We ran LDA on CaMg$_2$InO (space group P4/mmm, #123) (remark: doubtful: the cell and its end members may not have kept one structure) and found that its alloy formation enthalpy from the Pm$\bar{3}$m parent compounds Ca$_3$InO and Mg$_3$InO is 1.882 meV atom⁻¹.